We ran r2SCAN+rVV10 on monoclinic Co2Al2S5 (Pm, #6) and found that its mass per unit volume is 3.25 g cm⁻³ and its cohesive energy is 4.57 eV per atom.